DFT results

formula	symmetry	case	theory	result
rhombohedral Mo8BS16Br3	No. 146	-	HSE06	theoretical minimum direct band gap 2.11 eV
rhombohedral ZnInNS	No. 160	-	HSE06	theoretical band gap 1.0 eV
CaZr3S6	C2/m	-	r²SCAN+rVV10	transport spin polarization (negative if minority spins dominate) 0.00 %; RMS Fermi velocity vF,rms 5.26 10⁵ m/s; smallest principal plasma frequency 1.42 eV; electron mean free path–resistivity product λρ_0 21.8 10⁻¹⁶ Ω m²; resistivity–mean free path product along the most favorable axis 15.0 10⁻¹⁶ Ω m²; product of bulk resistivity and mean free path along the least favourable axis 123.5 10⁻¹⁶ Ω m²
cubic Ti7Fe17Si8	No. 225	-	r2SCAN	bulk modulus B0 251 GPa
tetragonal La2Be2SiO7	No. 113	-	HSE06	formation energy -3.3 eV per atom
HfNb4Mo	Pmma	(001) surface	r2SCAN	work function Φ 4.3 eV
MgSc(CN2)N	P21/m	-	r2SCAN	density 3.08 g cm⁻³; atomization energy per atom 5.77 eV per atom
Cd2PI	Pna21	-	r2SCAN	net spin moment 0.0 μB/atom
tetragonal Ti4N4F	No. 139	-	r2SCAN	density 4.89 g cm⁻³; energy relative to competing phases 4 meV per atom; atomization energy per atom 6.46 eV per atom; Fermi-level density of states 0.30 per eV per atom
Cu12Si3S8	Fm-3m	-	HSE06	net spin moment 0.0 μB/atom
orthorhombic ThZrGe2NbN7	No. 35	(131) surface	r2SCAN	E_surf 1.2 J m⁻²
monoclinic MgZn4InAlO8	No. 6	-	r2SCAN	interband spacing to the next-higher band at the electron band edge 1.05 eV; closest approach in energy of the top valence band to the next lower band around the VBM 0.00 eV; mh* along the lightest direction 1.30 m_0; abs(Ev↑ − Ev↓) 0.00 eV; separation ΔE between the top valence band and the next lower band at the hole band edge 0.02 eV